[DFT (r2SCAN)] Li5(CN2)N (space group P3m1), no spin: crystallographic density D_x = 1.70 g/cm^3, E_coh = 3.90 eV/atom
[DFT (r2SCAN)] CrReO₅ (space group P4/n, tetragonal): net magnetization = 0.0 μB per atom
[hybrid DFT (HSE06)] In6RhCl3 (space group R-3c): calculated band-gap energy = 0.0 eV
[DFT (r2SCAN)] Ba₂TaCu₃P₄ (space group P4₂/nnm, tetragonal): shear modulus μ = 39 GPa, Young's modulus E = 99 GPa